DFT results

A 2D sheet of tantalum manganese sulfide TaMn2S6 (C2/m) (layer count 2) was studied in rVV10, where its cleavage energy equals 0.46 J/m².